DFT results

ωB97M-V/C-PCM//B3LYP-D4 gives the aqueous cleavage of the Ge-H bond of GeH(GeH3)2-H (a cluster model of germanium) by OH⁻ with N(CH3)4⁺ (3 more waters included explicitly, 1 mol dm⁻³ etchant with its components already associated, proceeds directly with no adduct) (remark: this method missed its lab check; in ωB97M-V/SMD it lies below a neighboring minimum, so is no barrier from that side) a Gibbs energy of the second transition state relative to the separated reactants (H transfer, 25 °C) of 107.3 kJ/mol.

PBE0-D3(BJ)/SMD//B3LYP-D4 gives the Si–O bond-breaking reaction of the SiO<sub>2</sub> model cluster Si(OH)<sub>3</sub>-OSi(OH)<sub>3</sub> with HF and HCl in water (3 extra explicit H2O, [preassociated etchant] = 1 M, associative mechanism) (remark: this method missed its lab check; in ωB97M-V/SMD it lies below a neighboring minimum, so is no barrier from that side) a Gibbs energy of the second transition state relative to the separated reactants (H transfer, 25 °C) of 24.8 kJ/mol.

LC-ωPBE-D3(BJ)/SMD//B3LYP-D4 predicts that the aqueous cleavage of the Sn-N bond of Sn(OH)3-NHSn(OH)3 (a cluster model of the oxidised surface of a nitride of Sn) by H3PO4 (3 further explicit waters, etchant at 1 mol/L, a path on which the metal first binds the new group) (remark: this method missed its lab check; no saddle was found, so a constrained structure stands in for it; includes the metal's uptake of water; the metal may hold too few waters; forms with a further bridge, which can be much lower, were left out) has a Gibbs energy of the second transition state relative to the separated reactants (Sn-N breaks, 25 °C) of -57.3 kJ/mol.

r2SCAN-D4/SMD//B3LYP-D4 gives the breaking of the silicon-silicon bond in SiH<sub>2</sub>(OH)-Si(SiH<sub>3</sub>)<sub>3</sub> (a molecular model of silicon) by the OH⁻ ion in water (plus 3 explicit H2O, etchant conc. 1 M, proceeding associatively) (remark: this method missed its lab check; in ωB97M-V/SMD it lies below a neighboring minimum, so is no barrier from that side) a Gibbs energy of the second transition state relative to the separated reactants (Si-Si breaks, 25 °C) of -1.0 kJ/mol.

r2SCAN-D4/SMD//B3LYP-D4 predicts that water-induced Si–O bond rupture in a low-κ organosilicate modeled as a Si(CH<sub>3</sub>)<sub>2</sub>F-OSiH<sub>3</sub> cluster in aqueous solution (associative route in pure H₂O, 3 explicit waters in addition to the reactants) (remark: this method missed its lab check; in ωB97M-V/SMD it lies below a neighboring minimum, so is no barrier from that side) has a Gibbs energy of the second transition state relative to the separated reactants (Si-O breaks and H transfer, 25 °C) of 81.2 kJ/mol.

PBE0-D3(BJ)/SMD//B3LYP-D4 predicts that the aqueous cleavage of the Si-Si bond of Si(BH3⁻)(SiH3)(OH)-SiH3 (a cluster model of silicon with boron) by OH⁻ (plus 3 explicit H2O, etchant conc. 1 M, proceeding associatively) (remark: this method missed its lab check; in ωB97M-V/SMD it lies below a neighboring minimum, so is no barrier from that side; continuum solvation is poor at so high a charge) has a Gibbs energy of the second transition state relative to the separated reactants (Si-Si breaks, 25 °C) of 71.8 kJ/mol.

ωB97M-V/SMD//B3LYP-D4 predicts that the Si-O hydrolysis step in acidic wet etching of SiO<sub>2</sub> (modeled by the SiF<sub>3</sub>-OSi(OSiH<sub>3</sub>)<sub>3</sub> cluster) with aqueous H<sub>3</sub>O⁺ (plus 3 explicit H2O, etchant conc. 1 M, proceeding associatively) (remark: this method missed its lab check; in ωB97M-V/SMD it lies below a neighboring minimum, so is no barrier from that side; probably too high, as the hydronium must stay beside the bond) has a Gibbs energy of the second transition state relative to the separated reactants (H transfer, 25 °C) of 56.2 kJ/mol.

ωB97M-V/C-PCM//B3LYP-D4 predicts that the wet-chemical oxidation of the Ge-Ge bond in a GeF<sub>3</sub>-GeH<sub>3</sub> cluster representing germanium by aqueous HO<sub>2</sub>⁻ (microsolvated by 3 additional H2O, c(etchant) = 1 mol/L, oxidation in multiple steps) (remark: this method missed its lab check; in ωB97M-V/SMD it lies below a neighboring minimum, so is no barrier from that side) has a Gibbs energy of the second transition state relative to the separated reactants (Ge-O forms, 25 °C) of -53.7 kJ/mol and a Gibbs energy of the fourth transition state relative to the separated reactants (2 H transfers, 25 °C) of -7.6 kJ/mol.

PBE0-D3(BJ)/SMD//B3LYP-D4 gives HF/AcOH-induced Si–O scission in Si(OSiH<sub>3</sub>)<sub>2</sub>(OH)-OSiH<sub>3</sub> (a cluster mimicking SiO<sub>2</sub>) in aqueous medium (3 extra explicit H2O, [preassociated etchant] = 1 M, associative mechanism) (remark: this method missed its lab check; in ωB97M-V/SMD it lies below a neighboring minimum, so is no barrier from that side) a Gibbs energy of the second transition state relative to the separated reactants (H transfer, 25 °C) of 46.0 kJ/mol and a Gibbs energy of the third transition state relative to the separated reactants (Si-O breaks, 25 °C) of 49.0 kJ/mol.

ωB97M-V/C-PCM//B3LYP-D4 gives the aqueous cleavage of the Si-Si bond of SiH-Si at a corner of a ten-atom cage cut from silicon and capped with H, as on a (111) face (a cluster model of silicon) by F⁻ (plus 3 explicit H2O, etchant conc. 1 M, proceeding associatively) (remark: this method missed its lab check; no saddle was found, so a constrained structure stands in for it) a Gibbs energy of the second transition state relative to the separated reactants (Si-Si breaks, 25 °C) of 98.7 kJ/mol and a Gibbs energy of the third transition state relative to the separated reactants (Si-O forms, 25 °C) of 99.4 kJ/mol.

PBE0-D3(BJ)/SMD//B3LYP-D4 predicts that the aqueous cleavage of the Si-As bond of SiH2(OH)-AsH2 (a cluster model of arsenic-doped silicon) by water (+3 explicit H2O, pure H2O, direct, no adduct) (remark: this method missed its lab check; in ωB97M-V/SMD it lies below a neighboring minimum, so is no barrier from that side) has a Gibbs energy of the second transition state relative to the separated reactants (H transfer, 25 °C) of 43.6 kJ/mol.

PBE0-D3(BJ)/SMD//B3LYP-D4 gives aqueous hydrolysis of the silicon–nitrogen bond by H2O in silicon nitride modeled as the Si(OH)<sub>3</sub>-NH<sub>2</sub> cluster (associative route in pure H₂O, 6 explicit waters in addition to the reactants) (remark: this method missed its lab check; in ωB97M-V/SMD it lies below a neighboring minimum, so is no barrier from that side) a Gibbs energy of the second transition state relative to the separated reactants (H transfer, 25 °C) of 35.7 kJ/mol and a Gibbs energy of the third transition state relative to the separated reactants (2 H transfers, 25 °C) of 32.8 kJ/mol.